First-principles data

| Formula | Space group | Case | Functional | Result |
|---|---|---|---|---|
| tetragonal HfPt₄Zn₃(101) surface | No. 139 | slab: large | r2SCAN meta-GGA | energy of hydrogen adsorption with the regularized-restored SCAN (r²SCAN) functional -0.28 eV; OOH adsorption energy (r2SCAN) 1.574 eV; r2SCAN adsorption energy of H relative to that of OOH -1.85 eV |
| monoclinic LiLa(CO₃)₂ | No. 15 | - | HSE06 hybrid DFT | calculated direct gap E_g^dir 7.00 eV |
| rhombohedral GdPt₅Sb(0001) surface | No. 148 | - | r2SCAN meta-GGA | E_surf 1.36 J/m^2 |
| chalcopyrite MgSiAs₂ | No. 122 | - | r2SCAN meta-GGA | volume per atom 23.4 A^3/atom |